Computed values

Crystal & Space group & System & Functional & Remark & Result \\
\hline
monoclinic CaNbSi2O7 & #5 & - & r2SCAN+SOC & - & mean density of states in a window of roughly ±0.4 eV centred on EF 0.466 states/eV per atom \\
Ba2InPbP & - & (010) surface slab, ~10 Å thick, indexed on the ordered crystal's axes, outermost In replaced by Al & PBEsol & - & mean nearest-neighbour (NN) spacing 2.775 Å; thickness excluding van der Waals radii 7.580 Å; substituent–host NN distance in the slab 2.290 Å \\
trigonal Sr3Fe2SnO9 & #147 & neutral tin antisite on the iron site (Sn_Fe), supercell of 45 atoms & r²SCAN & - & mean outward displacement of first-shell atoms from the defect site 0.083 Å; maximum displacement of a host atom from its unrelaxed position 0.111 Å \\
cubic V6PtNi & #200 & - & PBEsol & - & mean density of states in a window of roughly ±0.4 eV centred on EF 1.264 states/eV per atom \\
NbMoS3Se & P1 & I substituting for Se, 1 in 6 & r2SCAN+D3(BJ) & - & cell parameter a 3.302 Å; b-axis length 5.718 Å; lattice parameter c 6.463 Å; mean distance between the dopant and its 3 nearest neighbours 2.776 Å; lattice volume change on a per-atom basis 1.755 % \\
tetragonal La2RuPt3As4 & #115 & neutral lanthanum antisite on the platinum site (La_Pt) (4-fold site), supercell of 30 atoms & PBEsol & - & mean density of states in a window of roughly ±0.4 eV centred on EF 0.453 states/eV per atom \\
monoclinic Sc5Ga2N7 & #12 & (100)-oriented surface, slab thickness = 9.8 Å & MACE-MPA-0 (machine-learned potential) & doubtful: the cell, or its vacuum, may be too small for this result & surface formation energy 1.34 J m⁻² \\
Sc2S3 & C2/c & (010) surface, 16.3 Å film & r2SCAN+D3(BJ) & - & valence band maximum below the vacuum level 5.89 eV \\
SrHgSn & Cmc21 & Na substituting for Sr, 1 in 8 & r²SCAN & - & mean density of states in a window of roughly ±0.4 eV centred on EF 0.169 states/eV per atom \\
BaPdP & P-6m2 & neutral P vacancy, 24-atom cell & HSE06 & doubtful & mean density of states in a window of roughly ±0.4 eV centred on EF 0.268 states/eV per atom \\
LaPdGaAl2 & - & (100) film, about 9 Å thick ({100} on the underlying tetragonal axes), with Tl for the outermost Al & PBEsol & - & vacuum work function 4.07 eV \\
Sc3Ir2Co & P-3m1 & (10-10) surface, 3.9 Å film & r²SCAN & doubtful & vacuum work function 2.44 eV \\